Simulation summary

| compound | space group | functional | remark | result |
|---|---|---|---|---|
| Ba4 Hf5 O15 Sr1 | R-3m | r2SCAN | - | effective mass of electrons 0.52 m0 |
| Al4 Ca3 Co1 O10 | Pca2_1 | r²SCAN+U | - | elastic constant C11 208 GPa; elastic constant C12 57.5 GPa; elastic constant C13 63.6 GPa; elastic constant C22 178 GPa; elastic constant C23 57.5 GPa; elastic constant C33 166 GPa |
| ZrMoZn4 | F-43m | r2SCAN | - | Im ε_inter at ħω = 0.5 eV 75; Im ε_inter at ħω = 0.75 eV 34; Im ε_inter at ħω = 1 eV 42; Im ε_inter at ħω = 1.25 eV 30; Im ε_inter at ħω = 1.5 eV 22; Im ε_inter at ħω = 2 eV 23 |
| C9H7ClO2 | P21/c | r²SCAN+rVV10 | - | electron DOS effective mass 11 m0; conduction band effective density of states Nc at room temperature 9e+20 cm⁻³; gap to the next-higher conduction band 0.00 eV; hole mass 8.7 m0; hole density-of-states effective mass 8.3 m0; NV (300 K) 6e+20 cm⁻³ |
| Al1 Cu2 Y1 | R-3m | r2SCAN | - | main component Vzz of the EFG tensor at Al 2.50 ×10²¹ V/m²; Al quadrupolar asymmetry parameter ηQ 0.00; magnitude of the Al quadrupole coupling constant 8.88 MHz; highest pure quadrupole resonance frequency of aluminum 2.66 MHz |
| ScPd8Bi2 | C2/m | r2SCAN | - | computed band gap Eg 0.0 eV |
| Ag1 Ca2 Pt3 Si4 | P-4m2 | r2SCAN | metallic, and in good metals electrons carry most of the heat | Pugh's ratio B/G 2.84; P-wave velocity VP 4.77 km/s; vt 2.33 km/s; mean sound velocity vm 2.62 km/s; Debye temp. 299 K; minimal lattice thermal conductivity (k_min) 0.77 W/(m K) |
| Ba1 Co4 Cu4 O24 Sr7 | Cm | r²SCAN+U | - | magnetization 0.30 T; spin polarization at the Fermi level -52 % |